Task: estimate the TASK result for Hg1 Te4 Zn3 [P3m1].
Answer: calculated minimum direct band gap 1.430 eV